Computed values

DFT-LDA run on GaPt5 [No. 65] finished: density of states within about 0.2 eV of the Fermi level = 0.876 states/eV per atom
SevenNet-0 (machine-learned potential) run on SnSiC [No. 164], uniaxially strained by +3% along [1-100] finished: lowest optical phonon at the zone centre (negative if imaginary) = 54.14 cm⁻¹
DFT-LDA run on YLuO3 [No. 11] finished: volume = 15.4 Å³/atom
TASK run on ScGa3Zn2O8 [No. 166] finished: mean electron mass = 0.32 m_e
DFT (PBEsol) run on Na2N3Br [No. 127] finished: elastic constant C11 = 49.13 GPa, elastic constant C12 = 41.73 GPa, elastic constant C13 = 2.75 GPa, elastic constant C33 = 58.65 GPa, elastic constant C44 = -2.84 GPa
MN12-SX run on Al3PAs2 [Imm2] finished: theoretical smallest direct gap = 2.348 eV
DFT-LDA run on RbN3 [No. 123] finished: theoretical smallest direct gap = 3.662 eV
MACE-MPA-0+D3(BJ) (machine-learned potential) run on GeSiO4 [Cmmm], -1% biaxial strain in the (001) plane finished: energy relative to the unstrained cell = 2.509 meV/atom, mean in-plane stress, positive in tension = -4.712 GPa
HSE06 hybrid DFT run on Sr5Se4Te [No. 71] finished: transverse speed of sound in a polycrystal = 2.442 km/s, elastic Debye temperature = 253.3 K
MS-B86bl run on SnMn4Y2Si3 [No. 38] finished: volume = 16.9 Å³/atom
r2SCAN meta-GGA run on Nb2Ba2O7 [No. 12], uniaxially strained by -3% along [010] finished: longest distance from O to its first shell of neighbours = 1.939 Å, mean transverse strain = 1.034 %
PET-MAD-S 1.6+D3(BJ) (machine-learned potential) run on In8P4As3Sb [P3m1] finished: elastic constant C44 = 22.02 GPa, Poisson's ratio (Hill average) = 0.309, Vickers hardness (empirical estimate) = 3.977 GPa, longitudinal speed of sound in a polycrystal = 4.254 km/s, transverse speed of sound in a polycrystal = 2.236 km/s, elastic Debye temperature = 247.0 K
BEEF-vdW run on La2TeS [No. 194] finished: lowest optical phonon at the zone centre (negative if imaginary) = 32.52 cm⁻¹
r2SCAN meta-GGA run on Ga7As2Sb5 [No. 160] finished: lowest optical phonon at the zone centre (negative if imaginary) = 29.10 cm⁻¹, mean lattice thermal conductivity at 300 K = 19.45 W/(m K), lattice thermal conductivity across the c axis at 300 K = 20.70 W/(m K), lattice thermal conductivity along the c axis at 300 K = 16.96 W/(m K), mean lattice thermal conductivity at 300 K with a single isotope of each element = 19.83 W/(m K)
DFT-LDA run on rock-salt CaSe [Fm-3m] finished: volume = 24.4 Å³/atom
DFT (PBEsol) run on Ga3ZnPt4Ge4 [No. 215] finished: volume = 17.5 Å³/atom
r2SCAN meta-GGA run on HgMg3S4 [No. 215], under biaxial strain of +2% in the (110) plane finished: static permittivity = 8.8
DFT (PBEsol) run on CrCa2O4 [No. 139] finished: density = 4.084 g/cm³, mean distance to the nearest neighbour = 1.983 Å, lattice constant a = 3.664 Å, lattice constant c = 11.88 Å, mean distance from the Ca site to its 9 nearest neighbours = 2.530 Å
r2SCAN meta-GGA run on scheelite-type VLuO4, under biaxial strain of +2.4% in the (110) plane finished: lattice constant c = 11.26 Å, density = 6.907 g/cm³, mean distance to the nearest neighbour = 1.819 Å, shortest distance from V to its first shell of neighbours = 1.718 Å, longest distance from V to its first shell of neighbours = 1.740 Å, strain normal to the (110) plane = -2.053 %; vs experiment: VLuO4 (zircon-type, I41/amd): density = 6.266 g/cm³ (single crystal, 296 K, X-ray density, single-crystal X-ray diffraction)
HSE03 run on Al4PtSi [No. 166] finished: theoretical band gap = 0.00 eV
PET-OMat-S (machine-learned potential) run on Al2WV3C2 [No. 156] (remark: without LO-TO splitting) finished: top optical phonon = 673 cm-1
HSE06 hybrid DFT run on CoZn2MnSe4 [No. 111] finished: volume = 24.3 Å³/atom
MACE-MPA-0 (machine-learned potential) run on Ni2SrSi2N [No. 139], uniaxially strained by +3% along [100] finished: lowest optical phonon at the zone centre (negative if imaginary) = 105.0 cm⁻¹
rigid-ion Morse (force field) run on Mg3ZnO4 [P4/nmm], -2.25% biaxial strain in the (001) plane finished: volume = 9.2 Å³/atom